crystal	case	method	remark	⁶⁷Zn C_Q [MHz]
amorphous InGaZnO4	Zn atom (bonded to 4 O at 1.95 to 2.03 Å), defect-free, quenched sample 1	HSE06 on r²SCAN geometries	such values missed their lab check; a learned potential made the glass	24.3